DFT results

## YAl$_3$N$_4$ [Cm], Mg$_\text{Y}$, an ordered alloy
r2SCAN results
closest magnesium–nitrogen distance, charge state +1: 1.95 Å
Mg off-site displacement, q = +1: 0.44 Å
closest magnesium–nitrogen distance, charge state 0: 2.01 Å
Mg off-site displacement, q = 0: 0.15 Å

## ordered In$_{0.125}$Al$_{0.875}$N [Cm], Mg$_\text{Al}$, an ordered alloy, on the 2a site with 4 N neighbours at a mean 1.91 Å
DD-RSH-CAM results
closest magnesium–nitrogen distance, charge state 0: 2.03 Å
Mg off-site displacement, q = 0: 0.09 Å
closest magnesium–nitrogen distance, charge state -1: 2.03 Å
Mg off-site displacement, q = -1: 0.01 Å

## ordered Ga$_{0.125}$Al$_{0.875}$N [Cm], Mg$_\text{i}$, an ordered alloy
HSE06 results
remark: this charge state isn't settled
closest magnesium–nitrogen distance, charge state -1: 1.98 Å
closest magnesium–nitrogen distance, charge state -2: 2.05 Å

## Al$_7$BN$_8$ [Cm], Mg$_\text{i}$, an ordered alloy
r2SCAN results
remark: the guest may have taken a host atom's site; this charge state isn't settled
closest magnesium–nitrogen distance, charge state -1: 2.05 Å
closest magnesium–nitrogen distance, charge state -2: 2.05 Å